Computed values

| Formula | Space group | System | Method | E_form [eV] |
|---|---|---|---|---|
| HfAuAg | P4/nmm | neutral V(Hf) center, 24-atom supercell, elemental reference states | DFT-r2SCAN | 3.1 |